First-principles data

| Formula | Symmetry | Method | Softest optical mode frequency at q = 0 (negative if unstable) [cm⁻¹] |
|---|---|---|---|
| TiRh$_2$Al$_3$ | #123 | DFT (r2SCAN) | 117.6 |